compound	case	theory	result
AlN	Be replacing Al next to Sc replacing Al, spin-1/2 center with charge 0 and roughly C1 symmetry	PBEsol on HSE06 geometries	net unpaired spin on all aluminum atoms combined 0.02 electrons; net unpaired spin on all beryllium atoms combined 0.01 electrons; net unpaired spin on all nitrogen atoms combined 0.97 electrons; net unpaired spin on all scandium atoms combined 0.00 electrons
α-Al2O3	Y replacing Al next to Zr replacing Al, spin-1/2 center with charge 0 and roughly C3 symmetry	PBEsol on HSE06 geometries	net unpaired spin on all aluminum atoms combined 0.03 electrons; net unpaired spin on all oxygen atoms combined 0.30 electrons; net unpaired spin on all yttrium atoms combined 0.13 electrons; net unpaired spin on all zirconium atoms combined 0.54 electrons